{"compound": "ordered SnSSe₀.₅Te₀.₅", "space_group": "#1", "method": "rVV10", "unit-cell parameter a [angstrom]": 3.887, "b lattice parameter [angstrom]": 6.792, "unit-cell edge length c [angstrom]": 12.80}
{"compound": "HfCaO₂F₂", "space_group": "#160", "method": "GGA-PBE", "volume per atom [Å3/atom]": 12.6}
{"compound": "(100)-oriented Ge₅Si surface", "space_group": "#44", "system": "4.0 Å film, hydrogen-capped", "method": "HSE", "E_vac − E_VBM [eV]": 5.39}
{"compound": "(010)-oriented ordered Sn₀.₂₅Si₀.₇₅ surface", "space_group": "#42", "system": "4.8 Å film, hydrogen-capped", "method": "HSE06@PBE", "E_vac − E_VBM [eV]": 5.32}
{"compound": "Zn₂CdS₂Se", "space_group": "#156", "method": "GGA-PBEsol", "unit-cell parameter a [angstrom]": 3.959, "unit-cell edge length c [angstrom]": 9.765}
{"compound": "ordered GeS₀.₅Se₀.₅", "system": "two-dimensional crystal", "method": "HSEsol", "calculated largest eigenvalue gap in the neighborhood of the Fermi level [eV]": 1.538, "calculated gap between the highest occupied and lowest unoccupied levels [eV]": 1.538}
{"compound": "wurtzite AlP", "method": "GGA-PBEsol", "E_f [eV per atom]": -0.58, "experiment": "AlP (F-43m): formation enthalpy -39.3 kcal/mol, or -0.852 eV/atom (298 K)"}
{"compound": "Hf5NbCN5", "space_group": "P3m1", "method": "AM05", "average DOS within approximately ±0.4 eV of the Fermi level [states/eV per atom]": 0.297}
{"compound": "scotlandite (PbSO₃)", "method": "RPBE", "calculated band gap [eV]": 3.42}
{"compound": "(110)-oriented TiCs₂Cl₄Br₂ surface", "space_group": "#44", "system": "6.0 Å film", "method": "GGA-PBEsol", "electron affinity (EA) [eV]": 4.36}
{"compound": "NbWS4", "space_group": "P-6m2", "system": "Ta substituting for W, 1 in 4", "method": "PBE+D3(BJ)", "unit-cell parameter a [angstrom]": 3.248, "unit-cell edge length c [angstrom]": 11.97, "mean dopant–neighbour distance over the 6 closest atoms [angstrom]": 2.454, "ΔV/V (per-atom volumes) [%]": 1.357}
{"compound": "rock-salt ZrN", "space_group": "Fm-3m", "system": "Hf substituting for Zr, 1 in 16", "method": "r²SCAN", "average DOS within approximately ±0.4 eV of the Fermi level [states/eV per atom]": 0.311}
{"compound": "chalcopyrite CuInSe2", "space_group": "I-42d", "system": "(110) surface, 4.1 Å film", "method": "GGA-PBE", "electron affinity (EA) [eV]": 3.65, "experiment": "CuInSe2 (I-42d): electron affinity 4.58 eV"}
{"compound": "Sc₅YN₆", "space_group": "#164", "system": "neutral interstitial lithium atom (Liᵢ), 36-atom cell", "method": "optB86b-vdW", "average DOS within approximately ±0.4 eV of the Fermi level [states/eV per atom]": 0.072}
{"compound": "(001)-oriented rock-salt HfC surface", "space_group": "#225", "system": "16.3 Å film", "method": "GGA-PBE", "average nearest-neighbor distance ⟨dNN⟩ [angstrom]": 2.286, "vertical distance between the film's topmost and bottommost nuclei [angstrom]": 13.98, "shortest interatomic distance [angstrom]": 2.224}
{"compound": "ordered Sn₀.₂₅Ge₀.₅Si₀.₂₅O₂", "space_group": "#10", "method": "GGA-PBEsol", "volume per atom [Å3/atom]": 9.7}
{"compound": "ordered AlSe₀.₅S₀.₅", "space_group": "#164", "system": "two-dimensional crystal, 3 layers", "method": "PBE+D3(BJ)", "average nearest-neighbor distance ⟨dNN⟩ [angstrom]": 2.383, "geometric thickness (center to center of the outermost atoms) [angstrom]": 20.83, "average layer spacing d_avg [angstrom]": 8.007}
{"compound": "(110)-oriented Cr₂WNbN₂ surface", "space_group": "#99", "system": "8.5 Å film", "method": "LDA", "remark": "doubtful: it includes the strain energy of another functional's geometry", "surface energy σ [J m-2]": 2.39}
{"compound": "(11-20)-oriented AlGa₂P₃ surface", "space_group": "#156", "system": "5.8 Å film", "method": "HSE06@PBE", "E_vac − E_VBM [eV]": 6.00}
{"compound": "(0001)-oriented Te-I surface", "system": "5.9 Å film", "method": "GGA-PBEsol", "calculated band gap [eV]": 0.45, "experiment": "bulk Te (hexagonal, P3121): band gap 0.33 eV"}
{"compound": "Ti2TaNbSi8", "space_group": "Cm", "system": "neutral Si vacancy (site 2 of 6), 24-atom cell, from the pure elements", "method": "LDA", "remark": "doubtful: it includes the strain energy of another functional's geometry", "energy of formation [eV]": 0.19}
{"compound": "ordered Sn₀.₅Si₀.₅", "space_group": "#216", "method": "PET-OMat-S (machine-learned potential)", "incompressibility [GPa]": 52}
{"compound": "ordered In₀.₅Ga₀.₅S", "system": "two-dimensional crystal", "method": "PBE+D3", "remark": "doubtful", "E_vac − E_VBM [eV]": 6.56}
{"compound": "ordered W₀.₇₅Mo₀.₂₅Si₂", "space_group": "#10", "method": "GGA-PBEsol", "unit-cell parameter a [angstrom]": 4.516, "b lattice parameter [angstrom]": 4.524, "unit-cell edge length c [angstrom]": 7.833}
{"compound": "(010)-oriented W₃Ta₂ surface", "space_group": "#69", "system": "6.8 Å film", "method": "GGA-PBEsol", "average nearest-neighbor distance ⟨dNN⟩ [angstrom]": 2.717, "vertical distance between the film's topmost and bottommost nuclei [angstrom]": 4.615, "shortest interatomic distance [angstrom]": 2.686}
{"compound": "ZrSiN2F2", "system": "(010) film, about 7 Å thick (on the ordered crystal's own axes), with Cl for the outermost F", "method": "HSE06@PBE", "electron affinity (EA) [eV]": 2.47}
{"compound": "RuZrP", "space_group": "#157", "system": "neutral phosphorus-on-ruthenium antisite (P(Ru)), 27-atom cell", "method": "GGA-PBE", "average DOS within approximately ±0.4 eV of the Fermi level [states/eV per atom]": 0.493}
{"compound": "AlGaInP₃", "space_group": "#156", "method": "PET-OMAD-S+D3(BJ) (machine-learned potential)", "single-crystal elastic constant C44 [GPa]": 31.44}
{"compound": "A-type Y2O3", "space_group": "P-3m1", "system": "(11-20) surface, 11.0 Å film", "method": "revPBE", "electron affinity (EA) [eV]": 1.43, "experiment": "Y2O3 (Ia-3): electron affinity 1.84 eV"}
{"compound": "(001)-oriented rock-salt YN surface", "space_group": "#225", "system": "14.7 Å film", "method": "r²SCAN", "E_vac − E_VBM [eV]": 3.35}
{"compound": "HfZrO4", "space_group": "I41/a", "method": "GGA-PBEsol", "volume per atom [Å3/atom]": 10.9}
{"compound": "ordered W₀.₅Mo₀.₅SeTe", "space_group": "#8", "system": "two-dimensional crystal, 1 layer", "method": "HSE06@PBE", "electron affinity (EA) [eV]": 3.21}